Computed values

Calculations on FeBi₂SnO₆ [Cm] with r2SCAN (remark: not the ground state) yield a net magnetic moment of 0.40 μB per atom.
With PBEsol, we obtain for Mg₃Cu₃As₄ [P-43m] a lowest optical phonon at the zone centre (negative if imaginary) of 37.24 cm⁻¹.